Calculated properties

A surface F atom (bonded to Hf, and to Al of the adsorbate; 0.1 Å above the adsorbate-free surface's top heavy atom) beside intact adsorbed AlCl3 on fluorinated monoclinic HfO2(-111), with 18.3 F per nm² (coverage 0.76 per nm²) was studied in r2SCAN+rVV10 (remark: the surface is metastable, as it has a lower form; a bond of the surface opens), where its interatomic distance between bonded F and Hf atoms equals 2.11 angstrom and its distance from surface F to the bonded Al atom of the adsorbate equals 1.77 angstrom.